When the recoil ejection of Br from the surface of slab of Si(100)-(2×1) with each dimer atom capped by one H and 6.8 caps per nm² subsequently exchanged for Br (kick along the outward normal to the Br atom, which has 1 Br-Si bond to the surface and is outermost, 1.18 nm² cell at 0 K) is calculated with RPBE on r2SCAN geometries (remark: the same calculation in r2SCAN missed its lab check on differences between elements' cohesive energies), the frozen-atom removal energy (to take neutral Br far away with every atom frozen) is 3.10 eV.